Simulation summary

[r2SCAN+rVV10] amorphous phase of InGaZnO4, reaction Zn-O + CH3OH → Zn-OCH3 + H-O of one molecule with one Zn-O bond, after reaction, typical Zn–O bond of 1.99 Å (attacked Zn: 5 O, leaving O: 3 Zn, 1 Ga at 101°, 105°, 132° to the bond) (remark: a learned potential made the glass; other bonds change too): distance between the attacked Zn and the leaving O = 3.89 Å, Zn–O_mol distance at the attacked Zn = 1.93 Å, d(O_molecule–H_transferred) = 2.61 Å, distance between the leaving-group oxygen and the transferring hydrogen = 0.98 Å
[r2SCAN+rVV10] HBr/hexagonal La2O3(0001) at 5.8 HBr nm⁻², from the clean surface, removal of one surface atom as H2O(g), 1.20 nm² surface cell (remark: not checked against measurements; a rebuilt layer, which a real surface needn't reach; an upper bound): removal energy of the most easily removed site found, with surface species providing any ligands = 1.16 eV
[HSE06 hybrid DFT] zinc-blende GaAs in F-43m, S on As's site next to a vacancy of Ga, in its lowest form at each charge (remark: it may have changed its form): thermodynamic transition level -1/-2 above the valence band edge for -2% biaxial strain on (001), in the most stable defect orientation = 0.481 eV
[optB86b-vdW on r2SCAN geometries] palladium silicide Pd2Si in P-62m, No. 189, interstitial Mo diffusion (remark: not checked against measurements; a lower, disordered structure isn't counted; the whole cell distorts, so it may depend on the cell's size): migration barrier within the (001) plane = 1.93 eV, transition-state solution energy of Mo, highest saddle, vs. elemental bulk Mo = 4.20 eV
[DFT (PBEsol)] α-cristobalite SiO2(101) with 4.9 single silanols per nm², band of the O-H stretch of hydrogen-bonded OH bonded to Si (one mode per cell) at the reacting site after the step O-H* + Hf(MeCp)2Me(OMe) → O-Hf(MeCp)Me(OMe)* + MeCpH, 1.6 nm² cell (remark: not checked against measurements; the product may have lower forms; rough, from few k-points): I_IR per cell (in-plane, x + y) = 1600 km/mol
[r2SCAN meta-GGA] interstitial O near the HfO2/Ge(001) interface, 0.5 Å into the Ge from interface 1, the upper (001) face of Ge against HfO2, bonded to 2 Ge at charge +2, bonded to 1 Ge + 1 Hf at charge -2, Fermi level at the VBM of Ge, against O2 molecules (remark: one site in one model; includes a wider rearrangement of the stack; not converged with the cell's size; not checked against measurements): formation energy, charge state +1 = -2.98 eV, formation energy, charge state 0 = -3.20 eV
[r2SCAN+rVV10//rev-vdW-DF2] elementary step CH3CH(CH3)OH* → CH3C(CH3)OH* + H* on the Rh(111) surface precovered by 2.5 Me-amd nm⁻², 1.57 nm² cell, Me-amd: N,N'-dimethylacetamidinate (remark: the same calculation in rev-vdW-DF2 missed its lab check on clean surfaces' barriers; the slab's lower magnetic state isn't used): intrinsic activation energy of the surface step, from the adsorbed reactant = 0.97 eV
[HSE06+D3(BJ)//r2SCAN+rVV10] Mo_2 on hydroxylated monoclinic HfO2(-111) (2.3 terminal, 2.3 bridging OH per nm²), lowest-energy structure found, unreacted with the surface (remark: the same calculation in r2SCAN+rVV10 missed its lab check; the intact adatom is only metastable): cluster binding energy per atom vs. separated adatoms on the surface (positive = bound) = 1.10 eV, energy required to detach a single atom from the cluster onto the bare surface as an isolated adatom = 2.20 eV
[r2SCAN+rVV10] MFM capacitor at 0 V (ferroelectric: tetragonal P4mm BaTiO3 (001), both electrodes: Pt (001)), 17 cation monolayers, BaO-terminated, fcc Pt pseudomorphically strained to the film, abrupt interfaces, monodomain, Sr fully replacing the outermost cations at the upper interface, P pointing away from the upper interface, planes indexed from the interface the polarization points away from (remark: not checked against measurements): g(E_F) for cation layer 1 = 0.013 per eV per cation, g(E_F) for cation layer 2 = 0.028 per eV per cation, g(E_F) for cation layer 3 = 0.00034 per eV per cation, g(E_F) for cation layer 4 = 0.0018 per eV per cation, g(E_F) for cation layer 5 = 1.6e-05 per eV per cation, g(E_F) for cation layer 6 = 0.00013 per eV per cation
[RPBE//r2SCAN+rVV10] diamond(100)-(2×1), with one H on each dimer atom, etch step (*C)CH3 + H(g) → *C• + CH4(g) (H• breaking the last C-C back bond; once the site has reacted with 2 H2), 1.01 nm² cell (remark: not checked against measurements): adsorption energy E_ads prior to reaction, with negative values for exothermic adsorption = 0.08 eV, ΔE_rxn (separated reactants → separated products) = -4.64 eV, final-state energy before desorption, relative to the separated reactants = -4.54 eV, energy to desorb the gaseous product = -0.10 eV
[rev-vdW-DF2] AlH3(N(CH3)3) adsorbed on Al/Rh-terminated RhAl(110) precovered with 5.9 Cl per nm², 1.01 nm² cell (remark: this method missed its lab check on clean surfaces; the layer rearranges into a higher form than its reference, and a lower one may exist; it may split as it lands): E_ads − E_ads(clean surface), positive if weaker = 0.34 eV
[G0W0@ωB97X-D3(BJ)//ωB97X-D3(BJ)] gaseous RhCp(N2), name: (cyclopentadienyl)(dinitrogen)rhodium (remark: not checked against measurements; a ground state's spin is unsure): binding energy of occupied level 1 counted down from the HOMO, degenerate levels counted once = 6.7 eV, binding energy of occupied level 2 counted down from the HOMO, degenerate levels counted once = 7.0 eV, binding energy of occupied level 3 counted down from the HOMO, degenerate levels counted once = 7.7 eV, binding energy of occupied level 4 counted down from the HOMO, degenerate levels counted once = 8.3 eV, binding energy of occupied level 5 counted down from the HOMO, degenerate levels counted once = 8.6 eV, binding energy of occupied level 6 counted down from the HOMO, degenerate levels counted once = 8.9 eV
[optB88-vdW//rev-vdW-DF2] the reaction ZrCl4(g) + 3 Al(CH3)3(g) → ZrAl3(s) + 5/2 C2H6(g) + 4 CH3Cl(g) (remark: this method missed its lab check, putting depositions too far uphill): electronic energy of reaction = 3.42 eV, reaction free energy at 200 °C with each gas at 1 bar = 3.22 eV, reaction free energy at 300 °C with each gas at 1 bar = 3.12 eV, reaction free energy at 400 °C with each gas at 1 bar = 3.04 eV
[transition-state theory with Eckart tunneling on PW6B95-D3(BJ)//ωB97X-D3(BJ)] gas-phase conversion of W(NH2)3Br2 to W(NH2)4Br via protonolysis by NH3 with release of HBr (remark: the same calculation in ωB97M-V missed its lab check on rates; strong spin-orbit coupling is left out): log₁₀ of the rate coefficient in cm³ molecule⁻¹ s⁻¹ at 100 °C in the high-pressure limit = -19.9, log₁₀ of the rate coefficient in cm³ molecule⁻¹ s⁻¹ at 200 °C in the high-pressure limit = -18.4, log₁₀ of the rate coefficient in cm³ molecule⁻¹ s⁻¹ at 300 °C in the high-pressure limit = -17.4, log₁₀ of the rate coefficient in cm³ molecule⁻¹ s⁻¹ at 400 °C in the high-pressure limit = -16.7
[rev-vdW-DF2] uncoated MgO(100) substrate, ordered monolayer of the carboxylic acid C9H18O2 (R-COOH → RCOO* + H*, R = octyl, H* on a surface anion), grafting density 3.79 molecules/nm², 1 per simulation cell (remark: this kind of calculation missed its lab check; such tilts were far too large): chain tilt angle from the surface normal = 49 degrees
[r2SCAN+rVV10] single Zr atom on Se-deficient freestanding monolayer 1T-PtSe2, with a closest pair of Se atoms removed from the top and bottom surfaces, adsorption site, 46-atom periodic sheet: top filled electronic level, measured from the vacuum level on the side where the atom sits = -5.31 eV, lowest unoccupied eigenvalue aligned to the electrostatic vacuum potential on the atom's side = -4.32 eV
[RPBE//rev-vdW-DF2] SiF4 adsorbed on Si-terminated IrSi(011) (axes b < a < c) precovered with 15.3 Si per nm², 1.57 nm² cell (remark: the same calculation in rev-vdW-DF2 missed its lab check on clean surfaces; the layer is metastable): adsorbate binding energy (negative = attractive) = 0.12 eV, E_ads − E_ads(clean surface), positive if weaker = 0.01 eV
[optB88-vdW on rev-vdW-DF2 geometries] uncoated wurtzite-phase ZnO (10-10), ordered monolayer of the phosphonic acid C11H25O4P (R-PO(OH)2 → RPO3H* + H*, R = 11-hydroxyundecyl, H* on a surface anion) (remark: not checked against measurements; a small difference, which magnifies errors; at one density or more, a proton has passed between the heads, so the equation gives their average form): reaction energy per additional molecule as coverage goes from 2.98 to 3.98 nm⁻² (negative if favourable) = -3.8 eV
[r2SCAN molecular dynamics] restructured a-Si3N4 with NH2 and NH, one impact of a neutral 25 eV H atom, at normal incidence, lateral offsets 1.12 Å from N (4.2 Å down from the top) and 0.41 Å from Si (5.2 Å down from the top), surface at 0 K (remark: the slab is thin for this impact; one trajectory, not a mean; a learned potential made the glass): kinetic energy of all atoms neither sputtered nor reflected at the end of the run (94 fs) = 1.20 eV, ΔE_pot at end of run (94 fs) = 1.15 eV, heat carried away to the surrounding material via damping during the entire 94 fs simulation = 1.09 eV
[r2SCAN molecular dynamics] SiC in P6_3mc, No. 186, C knock-on, 4H polytype, PKA on one of the inequivalent sites with 4 Si nearest neighbors, 192-atom supercell at 0 K, recoil along [0.01 0.04 -0.05 1], 69° from the direction to a bonded neighbor, impact parameter 0.1 Å with the Si atom 3.1 Å ahead, single trajectory at a PKA energy of 67.5 eV: E_kin of the PKA at 24.01 fs = 11.49 eV, E_kin of the PKA at 35.81 fs = 5.82 eV, E_kin of the PKA at 53.39 fs = 1.51 eV, E_kin of the PKA at 80.73 fs = 0.83 eV, E_kin of the PKA at 121 fs = 0.54 eV, E_kin of the PKA at 181.81 fs = 0.63 eV
[HSE06 hybrid DFT] rutile TiO2 in P42/mnm, W on Ti's site, net spin 0 μB at charge +2 and 1 μB at charge +1 (remark: depends on the cell's size; such values missed their lab check): relaxation energy in charge state +2, from the equilibrium geometry of charge state +1 = 1.05 eV, mean number of phonons emitted (Huang–Rhys factor) on relaxing in charge state +2 from the charge +1 geometry = 32, ħω_eff, charge state q = +2, along the +2/+1 configuration coordinate = 27 meV, ħω_eff, charge state q = +1, along the +2/+1 configuration coordinate = 25 meV
[HSE06 on r2SCAN geometries] indium zinc oxide (amorphous, 1 In per 3 Zn), Zn atom (bonded to 4 O; to 5 O without the defect; 3.76 Å from the defect) at interstitial H (charge -1; as H on metal; nearest metals Zn at 1.6 Å, Zn at 1.7 Å, Zn at 2.0 Å, Zn at 2.6 Å and Zn at 3.4 Å) (remark: such values missed their lab check; a learned potential made the glass; usually not the lowest form at this charge): ⁶⁷Zn quadrupolar coupling constant C_Q = -19.6 MHz
[RPBE on rescaled r2SCAN geometries] iridium oxide IrO2 in P4_2/mnm, No. 136, nitrogen trapped by the iridium vacancy (remark: not checked against measurements): log10 of the vacancy concentration per host atom required to trap 50% of the N at 100 °C = -34.7, log10 of the vacancy concentration per host atom required to trap 50% of the N at 400 °C = -19.3, log10 of the vacancy concentration per host atom required to trap 50% of the N at 800 °C = -12.1
[r2SCAN+rVV10//rev-vdW-DF2] CH3C(CH2)NH2 adsorbed on Co/Si-terminated CoSi2(110) (remark: the same calculation in rev-vdW-DF2 missed its lab check on binding energies): harmonic ΔG_ads at 200 °C, 10 Pa = -0.43 eV, harmonic ΔG_ads at 300 °C, 10 Pa = -0.14 eV, harmonic ΔG_ads at 400 °C, 10 Pa = 0.16 eV
[rev-vdW-DF2] bare θ-TaN(0001), ending in Ta, ordered monolayer of the carboxylic acid C11H5F17O2 (R-COOH → RCOO* + ½ H2, R = 1H,1H,2H,2H-perfluorodecyl), 3.84 molecules per nm², 2 per cell (remark: a carboxylate has bent over, and binds through its carbon too): number of gauche defects in the tails = 2 per cell, mean count of surface attachment bonds = 9 per molecule, average length of the bonds between the molecule's oxygen and surface tantalum = 2.28 Å, average length of the bonds between the molecule's carbon and surface tantalum = 2.47 Å
[G0W0@ωB97X-D3(BJ)//ωB97X-D3(BJ)] gaseous MoCl5(NiPr2), name: pentachloro(diisopropylamido)molybdenum (remark: not checked against measurements; spin-contaminated): binding energy of occupied level 13 counted down from the HOMO, degenerate levels counted once = 13.2 eV, binding energy of occupied level 14 counted down from the HOMO, degenerate levels counted once = 13.2 eV, binding energy of occupied level 15 counted down from the HOMO, degenerate levels counted once = 13.5 eV, binding energy of occupied level 16 counted down from the HOMO, degenerate levels counted once = 13.6 eV, binding energy of occupied level 17 counted down from the HOMO, degenerate levels counted once = 13.7 eV, binding energy of occupied level 18 counted down from the HOMO, degenerate levels counted once = 13.7 eV
[r2SCAN meta-GGA] Mo solute atom in the Σ7 (321)/[-111] symmetric tilt GB in face-centred cubic Ir, Ir substitutional site, 2.5 Å off the boundary plane, 1 solute/0.83 nm² (remark: this method missed its lab check): segregation energy relative to a substitutional site in bulk Ir (negative = favorable segregation) = 0.30 eV
[r2SCAN molecular dynamics] rearranged form of amorphous Al2O3 with F, one impact of a neutral 15 eV Ar atom, incident along the normal, aimed at a point 0.1 Å from the highest atom, which is F, on a line that passes 0.07 Å from F 1.3 Å above the top and 0.98 Å from Al at the top, slab at 0 K, depths below the host's highest atom, negative above it (remark: the total energy wasn't well conserved; one trajectory, not a mean; a learned potential made the glass): slab KE at t = 397.9 fs = 3.69 eV, slab KE at t = 439.9 fs = 3.31 eV
[r2SCAN ΔSCF on r2SCAN+rVV10 geometries] bare W(110), surface W atom (bonded to 10 W, and to O of the adsorbate; level with the adsorbate-free surface's top heavy atom; one of 3 alike) beside intact adsorbed OH, coverage 0.88 per nm² (remark: its lab check passed, but had no case like this): W 4f7/2 core-level binding energy relative to E_F (calibrated against one experimental peak) = 31.36 eV, W 4f7/2 chemical shift referenced to the substrate's own W 4f7/2 line = -0.03 eV, initial-state contribution to the substrate-referenced tungsten 4f7/2 binding-energy shift = 0.17 eV, final-state term of ΔE_B(W 4f7/2) relative to the substrate peak = -0.20 eV
[DFT (PBEsol)] zinc at the asymmetric Σ9 (111)/(-1-15)[1-10] tilt boundary in face-centered cubic copper, area per solute atom of 1.00 nm² (remark: only its sign in r2SCAN was checked against measurements): Rice-Wang change in work of separation per solute atom, solute left in its as-cleaved position (negative if embrittling) = -0.12 eV
[DFT-LDA] calcium and niobium co-doped GaN, hexagonal BN-like polymorph with planarity enforced, 25% and 12.5% of cation sites respectively, σ = 0, single SQS configuration, Ga30Ca12Nb6N48 (remark: not checked against measurements): energy relative to the wurtzite phase = 182.4 meV per formula unit
[harmonic transition-state theory on rev-vdW-DF2] reaction Co(tmeda)(C2H5)Cl* → Co(tmeda)(C2H4)Cl* + H* on Co(0001), tmeda: tetramethylethylenediamine (remark: this method missed its lab check on barriers; a bond is so stretched that an adsorbate may be little more than its pieces; the barrier may be far too high, as the path may not begin at the reactant's lowest pose; further bonds break past the saddle): 300 °C reverse rate constant per site at unit coverages, log10(k/s⁻¹) = -6.2